First-principles data

alpha-Li₂O / DFT (r2SCAN) / hole effective mass in the Fröhlich model: 2.5 m0 / electron Fröhlich mass: 0.53 m0